DFT results

Q: What does r2SCAN+U shifted to the HSE06 gap give for MoNiO6Ti (space group P42nm)?
A: The ordinary refractive index at 589 nm is 2.84 and the RI at 589 nm (along c) is 2.86.

Task: estimate the r2SCAN+rVV10 result for Ag2CeCl8Hg (space group P2/m).
Answer: calculated spin-orbit-corrected direct band-gap energy 0.67 eV